DFT results

Formula, Space group, Case, Method, Volume [Å³ per atom]
monoclinic Ta3Zr2NbN3, Cm, +0.5% biaxial strain in the (001) plane, r2SCAN meta-GGA, 14.2